Calculated properties

According to DFT-PBEsol, Cu3AuBr4 (space group I4/mmm) (remark: doubtful) has a DOS within ~0.2 eV of EF of 0.302 states/eV per atom.
At the DFT-PBEsol level, NaMnO2 (space group P2/c) (-0.8% biaxial strain in the (010) plane) (remark: doubtful) shows a harmonic mean of the directional hole effective masses of 0.829 m0.